Computed values

| Crystal | Symmetry | Case | Theory | Remark | Result |
|---|---|---|---|---|---|
| wurtzite gallium nitride | P6₃mc | V_Ga-Fᵢ complex, spin state with total moment 1 μB for defect charge +1 and 2 μB for defect charge 0 | HSE06 | the spin is unsure; may be a broken-symmetry spin state; the same atoms are lower as another defect | offset ΔQ of the potential energy curve minima for charge states +1 and 0 2.00 amu^½ Å; largest shift in atomic position between the relaxed +1 and 0 charge states 0.20 Å |
| O vacancy in a-InGaZnO₄ | - | 64 sites able to capture electrons sampled, E_F − E_CBM = 0 | r2SCAN | a learned potential made the glass; not checked against measurements | fraction of sites with stable charge state 0 14 % |
| amorphous indium zinc oxide with an atomic In:Zn ratio of 1:2 | - | In atom (bonded to 5 O; 2.78 Å from the defect) at interstitial H (charge -1; as H on metal; nearest metals Zn at 1.6 Å, Zn at 1.7 Å, In at 2.8 Å, Zn at 2.8 Å and Zn at 3.3 Å) | HSE06 on r2SCAN geometries | such values missed their lab check, which had only other elements; a learned potential made the glass; usually not the lowest form at this charge | ¹¹⁵In nuclear quadrupole coupling constant (C_Q) 284 MHz |
| Mn substituting for Sc at the coincidence interface of Al3Sc(111) with N-terminated TiN(111) | - | one solute atom per 0.87 nm², matched at 1:4 surface cells, rotated by 0°, TiN strained by -3.4% and -3.4% | r2SCAN | not checked against measurements; an idealized interface, with no sites tried inside the TiN | impurity segregation energy at the most favourable site with respect to a substitutional lattice site in bulk Al₃Sc (negative = exothermic) -0.28 eV |
| 3C-SiC | F-43m | Au on Si's site, net spin 3 μB at charge 0 and 2 μB at charge -1 | DD-r2SCAN | the spin is unsure | offset ΔQ of the potential energy curve minima for charge states 0 and -1 1.12 amu^½ Å; largest shift in atomic position between the relaxed 0 and -1 charge states 0.06 Å |
| the reaction N2O* → NO* + N* on Ir(111) precovered with 7.8 Cl per nm² | - | 1.03 nm² cell | harmonic transition-state theory on rev-vdW-DF2 | this method missed its lab check on clean surfaces' barriers; the layer rearranges into a higher form than its reference, and a lower one may exist; the search may have missed a lower arrangement of the layer; an earlier saddle may be higher | log10 of the reverse rate constant in s⁻¹ at 300 °C, per site at unit coverages 1.1 |
| α-quartz SiO2(10-10) with 7.6 vicinal silanols per nm² | - | gain peak (mostly the O-H stretch of hydrogen-bonded OH bonded to Hf and Si; the lower in wavenumber of 2 such) in the infrared difference spectrum (after less before, reacting groups only, field normal to the surface, 20 cm-1 line width) of the step O-H* + HfCl4 → O-HfCl3* + HCl, 1.3 nm² cell | r2SCAN+rVV10 | not checked against measurements; the product may have lower forms | integrated absorption intensity A gained per cell, as for one IR line of equal height 2.9 km/mol |
| Al₄Sb₃As | P4̄3m | Fe_Al center, ordered phase of the alloy | HSE06 | this method missed its lab check | q_max (stable charge states) 0.00 e; lower end of the stable charge-state range -1 e |
| Mg_2 cluster on TiN(111) with NH at 100% of the next-layer N sites | - | lowest-energy structure lying parallel to the surface | r2SCAN+rVV10 | an idealized termination | min. d(Mg–Mg), intracluster 2.98 Å; d_min to surface N 2.09 Å; Bader net charge on the supported cluster (positive = electron-deficient) 2.30 e; Hirshfeld net spin population N↑ − N↓ of the cluster 0.0 μB; adhesion energy relative to the free cluster frozen in its supported geometry (positive = bound) 3.41 eV |
| gaseous CuBr | - | name: copper monobromide | binary-encounter-Bethe (BEB) theory on G0W0 levels//ωB97X-D3(BJ) | not checked against measurements | k_iz (Maxwellian, T_e = 2 eV) 3.1e-16 m³/s; k_iz (Maxwellian, T_e = 3 eV) 2.2e-15 m³/s; k_iz (Maxwellian, T_e = 5 eV) 1.2e-14 m³/s; k_iz (Maxwellian, T_e = 10 eV) 5.6e-14 m³/s |
| the reactant complex of the gas-phase abstraction Cu(dmap)2 + CH3 → Cu(CH3N(CH3)CH2C(CH3)O)(dmap) + CH4 | - | singlet; dmap: 1-dimethylamino-2-propoxide | ωB97X-D3(BJ) | - | interatomic distance R(C-H) for the bond cleaved during the reaction 1.11 Å; MBO(C–H) for the bond broken during the reaction 0.89; d(C–H) for the bond formed by the reaction 2.93 Å; C-H Mayer bond order (bond formed by the reaction) 0.00 |
| hydroxyl-terminated α-Al₂O₃(0001) (15.3 μ-OH/nm²) | - | band of the O-H stretch of weakly hydrogen-bonded OH bonded to two Al (the lower in wavenumber of 2 such; one mode per cell) at the reacting site before the step O-SiMe3* + ZnEt2 → O-ZnEt* + SiMe3Et (earlier: SiMe3(NMe2) binds at O-H and loses NMe2 as HNMe2), computational cell 1.4 nm² in area | PBEsol | such values missed their lab check in r2SCAN+rVV10 | wave number (harmonic) 3716 cm⁻¹ |
| a single Co adatom on Ta(110) under 3% of biaxial compression | - | - | transition-state theory on RPBE with r2SCAN+rVV10's prefactor | not checked against measurements; functionals disagree on its spin | single-path hopping rate in the most favourable direction at 25 °C 13000 s⁻¹; single-path hopping rate in the most favourable direction at 100 °C 610000 s⁻¹; single-path hopping rate in the most favourable direction at 250 °C 4.8e+07 s⁻¹; single-path hopping rate in the most favourable direction at 400 °C 5.4e+08 s⁻¹ |
| amorphous indium zinc oxide with an atomic In:Zn ratio of 1:1 | - | O atom (bonded to 1 In and 3 Zn; 2.73 Å from the defect) at an O vacancy (charge +2; the missing O was bonded to 2 In and 2 Zn; nearest metals Zn at 2.4 Å, In at 2.5 Å, Zn at 2.7 Å, In at 2.8 Å and Zn at 2.9 Å) | LAK on r2SCAN geometries | such values missed their lab check; a learned potential made the glass | ¹⁷O quadrupole coupling constant (C_Q) -2.32 MHz |
| C | Fd-3m | W on C's site, charge +1, spin 1/2, about D2d symmetry, nucleus: C with 4 C at 1.52 to 1.54 Å, 5.06 Å from the atom with the most spin, mean of 8 alike | r2SCAN on HSE06 geometries | - | integrated spin magnetization in the atom's Voronoi volume 0.001 electrons |
| bilayer of GaSe-type GaInS2 (S-Ga-In-S from the bottom) on ZrS2 sliding from AbC AccA to AbC BaaB stacking | - | site order bottom to top, uppercase = anion, coherently strained layers | rev-vdW-DF2 | not checked against measurements; this method probably binds layers somewhat too strongly | interlayer binding energy (in AbC AccA stacking) 17.07 meV/Å²; ΔE_slide out of AbC AccA stacking 19.46 meV per unit cell; areal sliding barrier from AbC AccA stacking 1.646 meV/Å²; sliding energy barrier per cell from AbC BaaB stacking 8.23 meV per unit cell |